First-principles data

1. B substituting for Si at the (101) twin boundary in C54 TiSi2, 1.24 solute atoms per nm², with a the shortest axis and c the longest: r²SCAN d_min(B-Si) 2.32 Å, d_min(B-Ti) 2.40 Å, B solute Bader net charge -0.98 e, Δδn (normal expansion, relative to clean GB) -0.08 Å